DFT results

HfTiNbSn (P4mm) | RPA@r2SCAN | formation enthalpy -0.3 eV per atom
tetragonal Co2Pd2Cu (I4mm) | DFT (LDA) | volume per atom 12 Å^3/atom
orthorhombic Y2Ga4AlInN8 (Amm2) | LAK | electron band mass 0.24 m_e
cubic WNi3 (Pm-3n) | DFT (r2SCAN) | polycrystalline Poisson's ratio ν (Hill average) 0.395 | longitudinal acoustic velocity (polycrystalline average) 5.237 km s⁻¹ | transverse wave speed c_T in a polycrystalline solid 2.181 km s⁻¹ | elastic Debye temperature θ_D 322.9 K
orthorhombic Nb2Fe7 (Fmmm) | DFT (r2SCAN) (remark: doubtful: it includes the strain energy of another functional's geometry) | formation enthalpy 0.0 eV per atom
monoclinic Ca2V3O8 (C2/m), -0.75% biaxial strain in the (001) plane | hybrid DFT (HSE06) | a 11.07 Å | unit cell dimension b 6.123 Å | lattice constant c 4.878 Å | ρ_calc 3.882 g/cm3 | average nearest-neighbour interatomic distance 1.908 Å | shortest Ca–neighbor distance in the first coordination shell 2.284 Å
rhombohedral Ca3SO6 (R-3) | WC | isotropic shear modulus μ (Hill approximation) 49.87 GPa | aggregate Young's modulus Y (VRH) 133.8 GPa | stiffness matrix element C11 235.5 GPa | stiffness matrix element C12 97.74 GPa | stiffness matrix element C13 87.28 GPa
rhombohedral HfInS2 (R-3m) | RPA@r2SCAN | formation enthalpy -1.3 eV per atom
orthorhombic Fe3Pd2Ni (Imma), -0.8% biaxial strain in the (001) plane | DFT (r2SCAN) | magnetization M 1.8 Bohr magnetons per atom
tetragonal Be2SSe (I-42d), -2% biaxial strain in the (100) plane | DFT (r2SCAN) (remark: doubtful) | electron band mass 0.35 m_e
SrSc2HfO6 (P4/mmm) | DFT (r2SCAN) | harmonic average of the effective mass of holes over crystal directions 1.058 m_e
tetragonal Mn2RuGa (P4/mmm), on the lattice of Mn2FeGa | r2SCAN+SOC | DOS within ~0.2 eV of E_F 0.520 states/eV per atom | maximum spin magnetic moment on a single atom 3.144 μB | magnitude of the largest atomic orbital magnetic moment 0.012 μB
triclinic BaSrSc4O8 (P1) | DFT (r2SCAN) (remark: doubtful) | harmonic average of the effective mass of holes over crystal directions 3.681 m_e
monoclinic SnV2S6 (C2/m), no spin | r2SCAN+D3(BJ) (remark: doubtful: the average over energy may be far from the value at the Fermi level itself, and can even change the other way) | DOS within ~0.4 eV of E_F 0.545 states/eV per atom
monoclinic Al5HfN6 (C2/m) | PET-OMat-S (machine-learned potential) (remark: without LO-TO splitting) | highest-frequency Γ mode without LO–TO splitting 734 cm⁻¹
orthorhombic Ag2UO4 (Cmmm) | hybrid DFT (HSE06) | calculated E_g (direct) 2.518 eV